- alpha-GaN, P_{N}–N_{i} complex, charge -1, C1 symmetry, local vibrational mode: the highest of 3 found about its light atoms, shared by the defect's P and N: DFT-r2SCAN mode kinetic energy fraction on the defect N 0.74, mode kinetic energy fraction on the defect P 0.18, vibration angle of the defect's N atom with respect to the c-axis 60 °